Calculated properties

We ran DFT (PBEsol) on Fe4Ni3Pt (No. 139) and found that its ΔE_mix vs. P4/mmm FePt and P4/mmm FeNi is 4.561 meV atom⁻¹.